Computed values

Q: What does rev-vdW-DF2 on r²SCAN+rVV10 geometries give for one He atom in amorphous GeO2 (at one cell's bottleneck, in a ring of 8 Ge and 8 O atoms, centred 2.24 Å from the nearest atom of the undisturbed glass, closest contact He to O 2.38 Å) (remark: not checked against measurements; a learned potential made the glass)?
A: The gas permeation barrier, taken as the maximum insertion energy along the easiest path through the glass with respect to the free gas is 0.19 eV and the activation energy for diffusion, from the most stable site to the top of the easiest path through the glass is 0.24 eV.